We ran rev-vdW-DF2 on Si3H8* → SiH3SiH2* + SiH3* on Si-terminated Mo3Si(110) with 8.9 preadsorbed Si atoms/nm² (slab area 1.35 × 10⁻¹⁴ cm² per cell) and found that its Si-Si distance in the transition state (breaking bond) is 2.62 Å, its magnitude of the transition state's imaginary frequency (rigid slab) is 254 cm-1, its net Bader charge on the adsorbate in the transition state is 0.03 e and its zero-point correction to the forward barrier is -0.04 eV.
We ran rev-vdW-DF2 on adsorbed Si3H8 splitting into adsorbed SiH3SiH2 and adsorbed SiH3 on the Si-terminated (111) facet of CoSi2, precovered with 1.8 PF3 nm⁻² (slab area 1.12 × 10⁻¹⁴ cm² per cell) and found that its Si-Si distance in the transition state (breaking bond) is 2.62 Å, its magnitude of the transition state's imaginary frequency (rigid slab) is 156 cm-1, its net Bader charge on the adsorbate in the transition state is 0.12 e and its zero-point correction to the forward barrier is -0.01 eV.